According to DFT (LDA), ClFIn2S8Sb4 (space group Cm) (remark: doubtful: it includes the strain energy of another functional's geometry) has an energy relative to the composition-weighted average of InSb2S4F and InSb2S4Cl in their C2/m forms of 3.629 meV atom⁻¹.